Calculated properties

r2SCAN run on D03 Ta3W finished: interband ε2 (3 eV) = 16, interband ε2 (5 eV) = 15
r2SCAN run on orthorhombic Al1 La1 Pd2 (space group Pnma) finished: formation energy = -0.91 eV per atom
r²SCAN+rVV10 run on Rb2GeS3 (space group C2/m) finished: elastic constant (C11) = 35.3 GPa, elastic constant (C12) = 5.2 GPa, elastic constant (C13) = 15.3 GPa, elastic constant (C22) = 45.9 GPa, elastic constant (C23) = 8.8 GPa, elastic constant (C33) = 44.6 GPa
r2SCAN run on tetragonal B1 Cr1 Zr1 (space group P4/nmm) finished: electrons outside the atoms per formula unit = 0.04
r2SCAN run on tetragonal Ba1 Ge2 Ir1 Sn1 (space group I4mm) finished: resistivity times mean free path along worst axis = 24.8 ×10⁻¹⁶ Ω m²
r2SCAN run on tetragonal As3 Ca1 Pd4 Sr2 (space group P-4m2) finished: reflectance (450 nm) = 39 %, reflectance (550 nm) = 37 %, reflectance (633 nm) = 44 %, reflectance (650 nm) = 44 %
r²SCAN+rVV10 run on rhombohedral Ag1 Br6 Ca2 Tl1 (space group R3) finished: energy above hull = 51 meV/atom, cohesive energy = 3.50 eV/atom, density = 4.55 g/cm³, formation energy with spin-orbit coupling = -1.597 eV/atom
r2SCAN run on Sm10Au3As8O10 (space group I4/m) finished: elastic constant (C11) = 191 GPa, elastic constant (C12) = 65.7 GPa, elastic constant (C13) = 42.9 GPa, elastic constant (C33) = 157 GPa, elastic constant (C44) = 17.6 GPa, elastic constant (C66) = 55.4 GPa
r²SCAN+U run on tetragonal Ce1 K1 O4 Ti1 (space group P4/nmm) finished: electrons per atom (filled shells, K 3p) = 5.9, band centre from the valence band top (filled shells, K 3p) = -14.62 eV, electrons per atom (filled shells, Ce 5d) = 1.2, band centre from the valence band top (filled shells, Ce 5d) = -4.85 eV, electrons per atom (filled shells, Ce 4f) = 1.2, band centre from the valence band top (filled shells, Ce 4f) = -0.55 eV
r2SCAN run on PdCu5Al2 (space group Pbam) finished: reflectance (450 nm) = 45 %, reflectance (550 nm) = 54 %, reflectance (633 nm) = 72 %, reflectance (650 nm) = 76 %
r2SCAN run on Mg5MnSe6 (space group C2/m) finished: formation energy = -1.36 eV per atom
r²SCAN+SOC run on monoclinic Cd2 F8 Mg1 Pb1 (space group P2/m) finished: valence spin splitting = 0.00 meV, valence spin splitting coefficient α = 0.00 eV Å, conduction spin splitting = 0.00 meV, conduction spin splitting coefficient α = 0.00 eV Å
r²SCAN+SOC run on cubic ordered KMg0.5Hg0.5F3 (space group Fm-3m) finished: valence spin splitting = 0.00 meV, valence spin splitting coefficient α = 0.00 eV Å, conduction spin splitting = 0.00 meV, conduction spin splitting coefficient α = 0.00 eV Å
r²SCAN+rVV10 shifted to the HSE06 gap run on monoclinic C10H8CdN2O2S2 (space group P2_1/c) finished: refractive index at long wavelengths = 2.01, electronic permittivity = 4.04, refractive index at 589 nm = 2.10, birefringence at long wavelengths = 0.375, birefringence at 589 nm = 0.428, Abbe number = 13
r2SCAN run on rhombohedral Na4 Sc3 Se8 Tm1 (space group R-3m) finished: electron effective mass = 0.82 electron masses
r2SCAN run on monoclinic Ni1 Pd1 Ti1 (space group C2/m) finished: bulk modulus = 182 GPa